crystal; space group; system; theory; remark; result
carbon; Fd-3m, no. 227; Tc substitutional, charge 0, spin 1/2, about D2d symmetry, nucleus: C with 4 C at 1.51 to 1.56 Å, 2.57 Å from the atom with the most spin, mean of 4 alike; PBEsol on HSE06 geometries; -; "isotropic ¹³C hyperfine coupling a 41.0 MHz; axial ¹³C hyperfine coupling b (A∥ = a + 2b) 3.11 MHz; net spin on the atom (in its Voronoi cell) 0.025 electrons"
4H-silicon carbide; P6_3mc, no. 186; complex formed by S substituting for C and vanadium substituting for Si, 4H polytype, charge 0, spin 3/2, on the quasi-cubic site of C and the quasi-cubic site of Si, about Cs symmetry, nucleus: C with 3 Si at 1.81 to 1.83 Å and 1 V at 2.02 Å, 2.02 Å from the atom with the most spin; r2SCAN on HSE06 geometries; in a test radical the isotropic part was over 25% off the all-electron value; "isotropic ¹³C hyperfine coupling a -6.47 MHz; axial ¹³C hyperfine coupling b (A∥ = a + 2b) -1.00 MHz"